The initial uptake of RuO4 after the inhibitor bis(dimethylamino)dimethylsilane (100 Pa; a full layer wherever it stays) on bare TiN(100) surface relative to an amorphous Si3N4 surface with NH2 and NH densities of 4.3 and 4.3 nm⁻² (P_prec = 10 Pa) was studied in transition-state theory on r2SCAN+rVV10 (no better than guessing on published processes) (remark: this method missed its lab check on sticking probabilities; first steps on ideal surfaces, not a film's selectivity; one patch of a glass that a learned potential made; the limits are for a further step that takes 1 s or no time; the slab has a lower form; this approach missed its lab check on selectivity; uptake on TiN(100) may be too high), where its lower limit of log10 of the uptake rate on TiN(100) over that on Si3N4 (150 °C) equals 7.5, its lower limit of log10 of the uptake rate on TiN(100) over that on Si3N4 (250 °C) equals 6.9, its lower limit of log10 of the uptake rate on TiN(100) over that on Si3N4 (350 °C) equals 6.4, its upper limit of log10 of the uptake rate on TiN(100) over that on Si3N4 (150 °C) equals 10.4, its upper limit of log10 of the uptake rate on TiN(100) over that on Si3N4 (250 °C) equals 9.2 and its upper limit of log10 of the uptake rate on TiN(100) over that on Si3N4 (350 °C) equals 8.4.